Ni, (111) film, about 12 Å thick, with Fe for the outermost Ni / PBE / mean nearest-neighbour (NN) spacing 2.487 Å / thickness between the outermost atoms 10.23 Å / shortest interatomic distance between a substituted site and the remainder of the film 2.493 Å
(111) FeSr2H6 surface (#225), d_slab = 8.6 Å / HSE06 (remark: doubtful) / computed direct gap E_g,dir 2.740 eV